First-principles data

| Compound | Symmetry | System | Functional | Result |
|---|---|---|---|---|
| ordered Cd0.25Zn0.75Se | P-43m, no. 215 | F_i | r2SCAN, against HSE06's band edges | defect's donor level, below the conduction-band bottom 1.85 eV; defect's acceptor level, above the valence-band top 0.24 eV; defect's deepest level, from the nearer band edge 0.24 eV |
| CuGa5O8 | F-43m, no. 216 | (111) slab | r2SCAN+rVV10 | surface energy 1.26 J/m2 |